First-principles data

Crystal  Space group  Functional  Result
B1 Cs1 F2 H2  #1  SevenNet-l3i5 (machine-learned potential)  transverse elastic wave velocity in the polycrystal 1.281 km s⁻¹; elastic Debye temperature θD 161.0 K
Rh3CuZn4  Cmcm  PBEsol  volume per atom 13.0 Å³/atom